DFT results

r2SCAN predicts that Ge1 Hf1 Ni1 [F-43m] has a harmonic mean of the directional hole effective masses of 0.481 mₑ, an arithmetic mean of the Voigt and Reuss shear moduli of 93.21 GPa, a Young's modulus (Voigt–Reuss–Hill average) of 234.0 GPa, an elastic stiffness constant C11 of 277.5 GPa and an elastic stiffness constant C12 of 99.95 GPa.